strontium silver aluminum silicide (SrAgAl₂Si) [Imm2], (100) slab, 8.4-Å-thick slab; GGA-PBEsol; surface energy: 1.08 J/m²
rubidium gallium bismuth hydride (RbGaBiH) [P3m1]; r2SCAN+SOC; formation energy: -0.33 eV per atom
cerium osmium silicide (CeOsSi₃) [I4mm], (100) slab, 8.3-Å-thick slab; r²SCAN; density of states within about 0.2 eV of the Fermi level: 0.934 states/eV per atom
calcium thorium bromide (CaThBr₆) [Pmma], 2D form, thickness of 2 layers; HSEsol+SOC (remark: doubtful: the cell may not be fully relaxed); electron affinity: 4.00 eV
intermetallic Mg₄AgIn₅, (110) thin film, roughly 9 angstroms thick; HSE; calculated band gap: 0.00 eV
tantalum niobium vanadium nitride (TaNb₃VN₅) [P3m1], neutral N vacancy (site 4 of 5), relative to the pure elements, supercell of 40 atoms; PET-OMAD-S (machine-learned potential); formation energy: 3.95 eV
lithium magnesium bismuth arsenide (Li₄Mg₄BiAs₃) [P4̄3m]; GGA-PBEsol; longitudinal speed of sound in a polycrystal: 4.869 km/s; transverse speed of sound in a polycrystal: 2.964 km/s; elastic Debye temperature: 354.1 K
intermetallic Zr₃Fe₂Cu, (110) thin film, thickness ≈ 9 Å, Au substituted for the outermost Cu; r²SCAN; density of states within about 0.2 eV of the Fermi level: 0.713 states/eV per atom
barium nickel oxide (Ba₂NiO₄) [Fmmm]; GGA-PBEsol; density of states within about 0.4 eV of the Fermi level: 1.007 states/eV per atom
rubidium hafnium fluoride (Rb₂HfF₆) [P3̄m1], Ca dopant on a Rb site, 1/6 substitution; r²SCAN; net spin moment of the cell: 1 μB; largest spin moment on one atom: 0.091 μB
AgSbSe [Pnma], (010) surface, 4.3 Å film; GGA-PBEsol; electron affinity: 4.54 eV
hafnium indium nitride (Hf₃InN₂) [P6₃/mmc], Al dopant on an In site, 1/6 substitution; r²SCAN; lattice constant a: 3.196 Å; lattice constant c: 20.16 Å; mean distance from the doped site to its 12 nearest neighbours: 3.105 Å; change in volume per atom: -0.785 %
manganese boride (Mn₃B₂) [P4/mbm], (101) slab, 5.1-Å-thick slab; AM05 (remark: doubtful: it includes the strain energy of another functional's geometry); surface energy: 3.75 J/m²
scandium vanadium oxide (ScVO₄) [Cmcm], Nb dopant on a vanadium site, 1/6 substitution; r²SCAN; substitution energy: -0.50 eV
ordered InP₀.₅Sb₀.₅ [P1], S dopant on a Sb site (site 2 of 2), 1/9 substitution; GGA-PBEsol (remark: doubtful); substitution energy: -0.52 eV
cobalt silicide (Co₃Si) [P6₃/mmc]; HSE (remark: doubtful: a missing or small moment may come from starting with too little spin, or none); density of states within about 0.4 eV of the Fermi level: 0.485 states/eV per atom
Sr₂SiGeH₁₂ [R3̄m]; PBEsol+D3; mean electron effective mass: 0.28 electron masses
potassium manganese fluoride (KMnF₄) [P2₁/c], (010) slab, 11.5-Å-thick slab; PBEsol+U; ionization potential: 6.11 eV
RbFeSe2 [C2/c], P substituting for Se, 1 in 16; SCAN0 (remark: doubtful: the run may have ended in a false, metastable or unconverged electronic or spin state); calculated widest gap near the Fermi level: 1.569 eV; calculated gap between filled and empty levels: 0.000 eV
Sb₈Se₃ [C2/m], Br dopant on a Se site (3-fold site), 1/9 substitution; MS-PBEl (remark: doubtful: it includes the strain energy of another functional's geometry); substitution energy: 0.24 eV
Cd₄ZnSeTe₄ [R3m]; Stillinger-Weber (force field); bulk modulus: 47 GPa
vanadium hafnium tantalum carbide (VHf₂TaC₄) [R3̄m], (112̄0) slab, 6.3-Å-thick slab; GGA-PBEsol; surface energy: 3.54 J/m²
intermetallic HfTaMn₂ [P4/mmm]; GGA-PBEsol; density of states within about 0.2 eV of the Fermi level: 0.821 states/eV per atom; mean Fermi velocity: 3.628 10⁵ m/s; spin polarisation near the Fermi level: -9.17 %; shear modulus (Hill average): 91.30 GPa; Young's modulus (Hill average): 239.6 GPa; elastic constant C11: 397.8 GPa
platinum germanide (PtGe₂) [Fm3̄m]; HSE; calculated band gap: 0.00 eV [measured: PtGe2 (Pnnm): band gap 0 eV (metallic, no gap)]